First-principles data

Compound, Space group, Functional, Result
NiCo3O8, R-3m, r2SCAN+U+rVV10, Weiss temperature -65 K
YRhAg2, "P4/mmm, no. 123", r2SCAN meta-GGA, ΔH_f -0.39 eV per atom
HfCoAs2, "P4/nmm, no. 129", r2SCAN meta-GGA, imaginary part of the dielectric constant due to interband transitions at 0.5 eV 83; imaginary part of the dielectric constant due to interband transitions at 0.75 eV 51; imaginary part of the dielectric constant due to interband transitions at 1 eV 35; imaginary part of the dielectric constant due to interband transitions at 1.25 eV 32; imaginary part of the dielectric constant due to interband transitions at 1.5 eV 29; imaginary part of the dielectric constant due to interband transitions at 2 eV 20
Pd4Zn3Al2, "C2/m, no. 12", r2SCAN meta-GGA, lightness in the CIE L*a*b* color space 83; color coordinate a* 0.00; CIELAB b* 24; chroma in the CIE L*a*b* colour space 24